DFT results

triclinic CuBaSbSe3 in P-1, No. 2, tin incorporated on the antimony sublattice (SnSb), 1 in 6 / OFR2 (remark: doubtful: it includes the strain energy of another functional's geometry) / substitutional energy -0.25 eV
tetragonal Al4RhRu3 in P4/mmm, No. 123 / rev-vdW-DF2 (remark: doubtful: it includes the strain energy of another functional's geometry) / E_form -0.72 eV atom⁻¹